First-principles data

compound  space group  case  theory  remark  energy of substitution [eV]
arsenic selenide  C2/m  point defect Mn$_{As}$ (6-fold site), 1 in 12  r2SCAN+rVV10  -  -1.54
Pd$_3$Sn$_2$S$_2$  I2$_1$3  point defect Bi$_{Sn}$, 1 in 8  hybrid DFT (HSE06)  -  0.14
chalcopyrite CuBSe$_2$  -  point defect P$_{Cu}$, 1 in 8  SevenNet-0+D3(BJ) (machine-learned potential)  -  1.71
Ga$_5$AlAs$_2$Sb$_4$  Pm  point defect Sn$_{Al}$, 1 in 4  r2SCAN+SOC  doubtful: it includes the strain energy of another functional's geometry  1.07
YZnNiGe$_2$  I$\bar{4}$m2  point defect La$_{Y}$, 1 in 5  r2SCAN+SOC  doubtful: it includes the strain energy of another functional's geometry  -0.10
SrScPt$_2$In  I$\bar{4}$m2  point defect Mg$_{In}$, 1 in 5  DFT (r2SCAN)  -  0.17
Ta2NbIr  P42/mmc  Pt substituting for Ir, 1 in 8  r2SCAN+D3(BJ)  -  0.17
Mg$_2$Pd$_3$Cu$_3$  Pmmm  point defect Li$_{Cu}$ (next to 4 Cu, 4 Mg and 4 Pd), 1 in 12  hybrid DFT (HSE06)  doubtful: it includes the strain energy of another functional's geometry  -0.20
BaZn$_5$  Cmcm  point defect Au$_{Zn}$ (site 2 of 3), 1 in 20  PET-OMAD-S (machine-learned potential)  -  -0.53
La2FeIn8  P4/mmm  Mn substituting for Fe, 1 in 4  DFT-PBEsol  not the ground state  0.00
Ru$_5$Rh$_2$Al$_7$  P2/m  point defect Zn$_{Al}$ (site 3 of 4), 1 in 14  r2SCAN+rVV10  -  1.72
V$_7$Ru  Im$\bar{3}$m  point defect Nb$_{V}$ (next to 8 V), 1 in 28  DFT-PBEsol  -  0.34